First-principles data

With r²SCAN, we obtain for Ga₂Ta₄CN (P3̄m1) an average interband dielectric loss factor ε″ over the 800–2500 nm band of 27.